Computed values

Calculations on a Zn atom (in C2H5Zn; bonded to C, and to 2 O of the surface) of the adsorbed product of the step O-H* + ZnEt2 → O-ZnEt* + C2H6 on α-Al2O3(0001) with mixed termination after chlorination, 5.1 terminal Cl and 5.1 bridging OH per square nanometre (adsorption density 0.73 nm⁻²) with r2SCAN ΔSCF on r2SCAN+rVV10 geometries (remark: not checked against measurements; the product may have lower forms) yield a core-level Zn 2p3/2 binding-energy shift (relative to Zn bonded to 2 C in gaseous ZnEt2) of 0.52 eV, an initial-state part of the Zn 2p3/2 shift (relative to Zn bonded to 2 C in gaseous ZnEt2) of 1.44 eV and a final-state (screening) part of the Zn 2p3/2 shift (relative to Zn bonded to 2 C in gaseous ZnEt2) of -0.92 eV. Calculations on an O vacancy in a stack of amorphous Ta2O5 between TiN(001) electrodes with 5.2 more O per nm² (6.8 Å from the electrode's outer plane at interface 2, in the amorphous Ta2O5, at a site bonded to 2 Ta, 8.6×10¹³ per cm²) with LAK (remark: one site in one model; includes a wider rearrangement of the stack; a lone defect's would differ; not checked against measurements) yield a formation energy at the electrode's Fermi level (against O2 molecules) of 3.73 eV, a scavenging energy to move this site's O into the electrode (negative if favourable) (on an inner site of the electrode's N, which is pushed towards the interface or into it) of 4.07 eV, a scavenging energy to move this site's O into the electrode (negative if favourable) (in a vacancy of N that the electrode already has) of -0.87 eV and an energy to move this site's O to the nearer interface (negative if favourable) of 0.36 eV. With r2SCAN on PBEsol geometries, we obtain for amorphous Co65Ta35 (a-Co65Ta35) (melt-and-quench model, FM starting guess for the moments) (remark: from only two cells; this functional tends to overestimate metals' moments; a learned potential made the glass) a density of states at the Fermi level of 0.82 states/(eV atom). Calculations on the Hf-La pair (Hf_{Zr}–La_{Zr}) in monoclinic zirconium dioxide (0 charge state, S = 1/2, symmetry close to C1) with DD-PBE0 on HSE06 geometries (remark: a lower, rearranged state exists) yield a net spin on all the Hf atoms of -0.01 electrons, a net spin on all the La atoms of 0.02 electrons, a net spin on all the O atoms of 1.01 electrons and a net spin on all the Zr atoms of -0.01 electrons. Calculations on the reaction O-AlMeCl* + H2O → O-AlMe(OH)* + HCl (co-reactant's ligand exchange; following O-H* + AlMe2Cl → O-AlMeCl* + CH4; the grafted Al is bonded to one O and one OH of the surface) on (101) surface of α-cristobalite SiO2 with 4.9 Q³ silanols per nm² (in-plane supercell area of 1.63 nm²) with transition-state theory on r2SCAN+rVV10 (remark: this method missed its lab check on barriers; a higher saddle may lie on the way) yield a log10 of the rate of crossing the barrier in s⁻¹ (from the gas at 1 Torr, per free site, 300 °C) of 0.0, a log10 of the rate of crossing the barrier in s⁻¹ (from the gas at 1 Torr, per free site, 400 °C) of 0.3, a log10 of the rate constant of crossing the barrier in s⁻¹ (from the adsorbed state, 100 °C) of -4.6, a log10 of the rate constant of crossing the barrier in s⁻¹ (from the adsorbed state, 200 °C) of -0.9, a log10 of the rate constant of crossing the barrier in s⁻¹ (from the adsorbed state, 300 °C) of 1.4 and a log10 of the rate constant of crossing the barrier in s⁻¹ (from the adsorbed state, 400 °C) of 3.0. Calculations on the gas-phase ligand exchange Pt(CH3)3Cp + Zn(C2H5)2 → Pt(C2H5)(CH3)2Cp + Zn(C2H5)(CH3) with ωB97M-V on a saddle from the learned potential OrbMol-v2 (remark: not checked against measurements; DFT didn't confirm this saddle) yield a transition-state electronic energy relative to the separated reactants (singlet path, step 1 of 2) of 151.2 kJ/mol. With r2SCAN+rVV10, we obtain for a TaN(111)/t-Hf0.5Zr0.5O2(100)/TaN(111) capacitor (P42/nmc film, Ta-terminated electrodes) under short-circuit boundary conditions (8 cation planes thick, ordered alloy, clamped to the polar phase's lattice, pseudocubic indices, fourfold axis in the plane along the polar phase's long axis, rock-salt TaN strained to fit the film, abrupt single-domain model, at the wider of its two interfaces) (remark: not checked against measurements; some inner layers became distorted; an electrode reconstructed) an areal density of contacts from the film's Hf to the electrode's Ta of 12.6 per nm², a shortest length of contacts from the film's Hf to the electrode's Ta of 2.88 Å and a mean length of contacts from the film's Hf to the electrode's Ta of 3.37 Å. Calculations on a Ga atom (bonded to 4 O; 3.84 Å from the defect) (the higher in coupling of 2 such) at an O vacancy with one H 2.5 Å away (charge -1; as H on metal; the missing O was bonded to 2 Ga and 2 Zn; the metals nearest to the vacant site are Zn at 1.6 Å, Ga at 2.1 Å, Ga at 2.2 Å, Zn at 2.4 Å and Ga at 3.6 Å) in Ga-Zn-O in the amorphous phase (Ga:Zn at. ratio 2:1) with LAK on r2SCAN geometries (remark: such values missed their lab check; a learned potential made the glass; metals trap two of the electrons; the sign means little, as η is near 1) yield a quadrupole coupling C_Q of ⁷¹Ga of -17.9 MHz. Calculations on Sr- and Mo-codoped o-ZrO2 (Pca2₁), Sr at 6.25% and Mo at 6.25% of the cation sublattice (no applied stress, Zr28Sr2Mo2O64 quasirandom supercell (one configuration), homogeneous reversal via polar-spacer layer interchange) with HSE06 on r2SCAN+rVV10 geometries (remark: not checked against measurements) yield a switching barrier of 8.8 meV per formula unit. Calculations on the reaction (CH3)3CNH2* → (CH3)3CNH* + H* on Mo(110) precovered with 10.7 F per nm² (1.12 nm² cell) with optB88-vdW//rev-vdW-DF2 (remark: the same calculation in rev-vdW-DF2 missed its lab check on clean surfaces' barriers; the layer rearranges into a higher form than its reference, and a lower one may exist; the layer has a lower arrangement that the search missed) yield an activation barrier from the adsorbed reactant of 1.11 eV. Calculations on substitutional vanadium on the Sn site in rutile tin dioxide [No. 136] (charge 0, spin 1/2, about D2h symmetry, nucleus: O with 3 Sn at 2.05 to 2.06 Å, 3.63 Å from the atom with the most spin, mean of 4 alike) with HSE yield a principal ¹⁷O hyperfine value (smallest in size) of -0.36 MHz, a principal ¹⁷O hyperfine value (middle in size) of -0.65 MHz, a principal ¹⁷O hyperfine value (largest in size) of -1.13 MHz and a core-polarization part of the isotropic ¹⁷O hyperfine coupling of -0.01 MHz. Calculations on SiH3N(CH3)2 adsorbed on the F-precovered Si-terminated C54-TiSi2(111) surface (13.2 F/nm²) (in-plane cell area 1.36 nm²) with rev-vdW-DF2 (remark: the surface itself rearranges; the layer rearranges into a lower form than its reference; it may split as it lands; the layer has a lower arrangement that the search missed; the search may have missed a lower arrangement of the layer; may include a further rebuilding of the surface; the layer is metastable) yield a shortest bond from adsorbate N to surface Si of 1.99 Å, a longest C-N bond length within the adsorbate of 1.51 Å, a N-Si bond length within the adsorbate of 1.85 Å and a longest Si-H bond length within the adsorbate of 1.49 Å. Calculations on the Y-Zr pair (Y_{Hf}–Zr_{Hf}) in monoclinic hafnia (charge -1, atom: Y with 7 O at 2.17 to 2.35 Å, part of the defect) with r²SCAN yield a Bader charge of Y (ground state) of 2.23 e. Calculations on the Li-vacancy pair (Li_{Ga}–v_{N}) in α-gallium nitride (charge +1, atom: Li with 3 N at 1.93 to 1.94 Å, part of the defect) with PBEsol ΔSCF on r2SCAN geometries (remark: such values missed their lab check, which had only other elements) yield a core-level Li 1s binding-energy shift (relative to Li on Ga's site at charge -2) of 1.62 eV. With LAK on r2SCAN geometries, we obtain for an O atom (bonded to 1 In, 1 Ga and 1 Zn; to 2 In, 1 Ga and 1 Zn without the defect; 1.89 Å from the defect) at interstitial H (charge -1; as a hydroxyl; nearest metals In at 2.4 Å, Ga at 2.5 Å, In at 2.5 Å, In at 2.6 Å and Zn at 2.7 Å) in non-crystalline In–Ga–Zn oxide with [In]:[Ga]:[Zn] = 4:1:1 (remark: such values missed their lab check; a learned potential made the glass; it may ionize in a larger cell; metals trap two of the electrons, and in HSE06 such forms are almost never as stable as charge +1; includes a lasting rearrangement of the glass) a quadrupole coupling C_Q of ¹⁷O of 4.19 MHz. With TASK on r2SCAN geometries, we obtain for crystalline germanium (Fd-3m) with 6.8×10²⁰ cm⁻³ of cadmium impurities occupying 1.56% of the lattice sites (periodic dopants in charge state q = 0, undoped lattice parameters from r2SCAN, w/o SOC, CB edge taken as Ec(L)) (remark: the same calculation in HSE06 missed its lab check; the band is ill-defined at some k-points; the mass is rough, as the band is strongly mixed) an optical effective mass of the holes of 0.322 m_e and a unscreened plasma energy of 2.42 eV. With r²SCAN, we obtain for the Si-Si pair (Si_{Ge}–Si_{Ge}) in diamond-cubic germanium [No. 227] (at the measured lattice, charge 0, D3d symmetry, local vibrational mode: the 3rd highest of 3, shared by the defect's Si and Si, 2-fold degenerate) a share of the mode's kinetic energy (on the other of the defect's two Si) of 0.38, a share of the mode's kinetic energy (on one of the defect's two Si) of 0.38, a share of the mode's kinetic energy (on a Ge 2.42 Å from the defect's Si, the highest in share of 4 such) of 0.04, a share of the mode's kinetic energy (on a Ge 2.41 Å from the defect's Si, the higher in share of 2 such) of 0.04, a share of the mode's kinetic energy (on a Ge 2.41 Å from the defect's Si, the lower in share of 2 such) of 0.04 and a share of the mode's kinetic energy (on a Ge 2.42 Å from the defect's Si, the 2nd highest in share of 4 such) of 0.04. Calculations on the N-Si pair (N_{O}–Si_{La}) in A-lanthana (charge -2, at a 6-fold site of O, C1 but nearly Cs symmetry, local vibrational mode: the highest of 3, mainly a stretch of Si-N) with RPBE at r2SCAN's lattice (remark: its lab check passed, but had no case like this) yield a harmonic wavenumber of 636 cm-1. With r2SCAN+rVV10, we obtain for the reaction InCH3(g) + NH2* → NH(InH(CH3))* (insertion in a surface bond) at a surface Al atom on otherwise H-terminated AlN(0001) (θ(H) = 3/4, H adsorbed on a neighbouring Al atom, in-plane cell area 1.00 nm²) (remark: the surface rearranged as it relaxed) a length of the new In-N bond in the product of 2.01 Å and a length of the new In-H bond in the product of 2.02 Å. With LAK ΔSCF on r2SCAN geometries, we obtain for a Zn atom (neighbours O at 1.88, 1.94, 2.03 and 2.12 Å; nearest metal Ga at 2.81 Å; 2.55 Å from the defect) at an O vacancy (charge +2; the missing O was bonded to 1 Ga and 2 Zn; nearest metals Zn at 2.5 Å, Zn at 2.5 Å, Ga at 2.8 Å, Ga at 3.1 Å and Ga at 3.4 Å) in amorphous Ga-Zn oxide (Ga:Zn = 1:1) (remark: not checked against measurements; a learned potential made the glass; includes a lasting rearrangement of the glass; without the cell's charged background, about 0.2 eV higher per unit of positive charge) a core-level Zn 2p binding-energy shift (relative to its element's mean in the defect-free film) of 0.40 eV. Calculations on the reaction H2O* + Cl* → HCl* + OH* on Al/Cu-terminated θ-CuAl2(101) with optB88-vdW//rev-vdW-DF2 (remark: not checked against measurements) yield a reaction energy (each species adsorbed separately) of 0.60 eV. Calculations on cubic ZrN (zirconium nitride) [No. 225] (under uniaxial compression along [100], all other stress components relaxed) with r²SCAN (remark: not checked against measurements; in r2SCAN an instability sets in before the peak) yield an ideal compressive strength (first peak of the true stress) of 359.6 GPa, an engineering compressive strain at the peak stress of 23.5 % and a ratio of the ideal strength to the Young's modulus of 0.725. Calculations on the Σ5 (210)[001] symmetric tilt coincidence-site-lattice boundary in CsCl-type NiAl with Mn occupying the Al site (1 solute atom per 0.73 nm²) with r²SCAN (remark: not checked against measurements; the host has moments that may be an artifact) yield a Rice-Wang change in the work of separation per solute atom (negative if embrittling) (solute left where the cleavage finds it) of 0.32 eV, a change in the work of separation per area (solute left where the cleavage finds it) of 0.07 J/m² and a free-surface segregation energy from a substitutional site in bulk NiAl (negative if bound) (solute left where the cleavage finds it) of -0.05 eV. With r²SCAN, we obtain for an O atom (neighbours Ga at 1.82 Å (which has 4 O), Ga at 2.07 Å (4 O), In at 2.12 Å (6 O); 3.53 Å from the defect) at an O vacancy holding one H (charge -1; as H on metal; the missing O was bonded to 1 In, 1 Ga and 2 Zn; nearest metals Zn at 1.3 Å, Ga at 1.9 Å, Zn at 1.9 Å, In at 2.6 Å and Ga at 3.2 Å) in non-crystalline InGaZnO4 formed by cooling at 3 kelvin per picosecond (remark: not checked against measurements; a learned potential made the glass; it may ionize in a larger cell; metals trap two of the electrons, and in HSE06 such forms are almost never as stable as charge +1; without the cell's charged background, about 0.2 eV higher per unit of positive charge; with the core hole its sign may differ) an initial-state O 1s binding-energy shift (relative to its element's mean in the defect-free film) of -0.12 eV and an initial-state O 1s binding-energy shift (relative to the same atom without the defect) of -0.37 eV. With r2SCAN on r2SCAN+rVV10 geometries, we obtain for a Cl atom (bonded to In, and to Ti of the surface; one of 3 alike) of intact adsorbed InCl3 on bare TiN(100) (coverage 0.86 per nm²) (remark: partly dissociated, with a bond stretched by over 18%) a Bader charge of Cl (ground state) of -0.72 e, a Bader charge of Cl (with the core hole, counting its charge) of -0.04 e, an adsorbate's gain of Bader electrons with the core hole (which overstates the charge transfer) of 0.36 and a range of the initial-state Cl 2p3/2 shifts over the like atoms (highest less lowest) of 0.06 eV. Calculations on the reaction Hf(NMe2)3* + F* + HNMe2(g) → Hf(NMe2)4* + HF(g) at a top Hf atom (originally bonded to 6 F; already out on the surface, 6.3 Å from its lattice site) on fluorinated monoclinic HfO2(-111) surface at a F coverage of 18.3 nm⁻² (rebuilt surface structure, A_cell = 1.31 nm²) with HSE06-D3(BJ)//r2SCAN+rVV10 (remark: not checked against measurements; includes a rearrangement of the surface; the surface has many rebuilt forms, and lower ones may exist; the surface is metastable, as it has a lower form) yield a reaction energy of the ligand's uptake of 0.85 eV. With RPBE at r2SCAN's lattice, we obtain for the Mg-P pair (Mg_{Si}–P_{C}) in 4H-silicon carbide (4H polytype, charge +2, C3v symmetry, atom: the defect's Mg, with 4 C and 1 P as neighbours) (remark: the ground state's spin is unsure) a single-atom (Einstein) wavenumber (stiffest axis, with all other atoms held) of 388 cm-1. With r2SCAN+rVV10, we obtain for the reaction SiH2CH3* → SiH(CH3)* + H* (decomposition of an adsorbed fragment; the group's H moves to a surface Ge atom that is three or more bonds from its site, and its Si atom bonds to a surface Ge atom that is two bonds from its site) at the two atoms of one dimer (Ge-SiH2CH3 and Ge-H) on otherwise clean Si(001)-2×1, with its top layer of Ge (2.36 nm² cell) (remark: not checked against measurements; a state with two lone dangling bonds may have a lower, spin-polarized form; the reference surface relaxed to a lower form) a reaction energy of 0.10 eV. With r2SCAN+rVV10, we obtain for a shorted MIM structure with nickel-terminated NiAl(001) plates and a (001)-oriented P4mm PbTiO3 insulator (16 cation planes thick, ending in TiO2 below and PbO above, CsCl-type NiAl strained to fit the film, abrupt single-domain model, polarized away from the top interface, planes counted from the interface that the polarization points away from) (remark: not checked against measurements) an out-of-plane polar cation-anion offset in cation plane 7 of 0.27 Å, an out-of-plane polar cation-anion offset in cation plane 8 of 0.22 Å, an out-of-plane polar cation-anion offset in cation plane 9 of 0.27 Å, an out-of-plane polar cation-anion offset in cation plane 10 of 0.22 Å, an out-of-plane polar cation-anion offset in cation plane 11 of 0.27 Å and an out-of-plane polar cation-anion offset in cation plane 12 of 0.22 Å. Calculations on an O atom (neighbours Zn at 1.90 Å (which has 3 O), Zn at 2.00 Å (4 O), In at 2.05 Å (4 O); 2.77 Å from the defect) at an O vacancy with one H 2.7 Å away (charge 0; as H on metal; the missing O was bonded to 1 In and 3 Zn; the metals nearest to the vacant site are Zn at 1.9 Å, Zn at 2.0 Å, In at 2.2 Å, Zn at 2.2 Å and Zn at 3.1 Å) in amorphous In-Ga-Zn oxide (In:Ga:Zn = 5:1:6) with LAK on r2SCAN geometries (remark: not checked against measurements; a learned potential made the glass; it may ionize in a larger cell; this form is never the stable one in HSE06) yield an isotropic ¹⁷O hyperfine coupling of -58.3 MHz, a principal ¹⁷O hyperfine value (smallest in size) of -53.8 MHz, a principal ¹⁷O hyperfine value (middle in size) of -54.5 MHz and a principal ¹⁷O hyperfine value (largest in size) of -66.7 MHz. With RPBE//rev-vdW-DF2, we obtain for the loss of one H atom from adsorbed CH3C(CH)N to the Co/Si-terminated CoSi2(110) surface, leaving CH2C(CH)N* and H* an activation barrier from the adsorbed reactant of 1.11 eV. Calculations on Ni_{i} diffusion in bixbyite indium(III) oxide [No. 206] (path: the lowest for long-range travel, charge +2) with GGA-PBEsol (remark: the supercell may bias an open shell's anisotropy; not checked against measurements) yield a lowest principal value of the saddle's elastic dipole less the ground state's orientation average (positive if it expands the crystal) of 1.8 eV, a middle principal value of the saddle's elastic dipole less the ground state's orientation average (positive if it expands the crystal) of 8.5 eV and a highest principal value of the saddle's elastic dipole less the ground state's orientation average (positive if it expands the crystal) of 9.8 eV.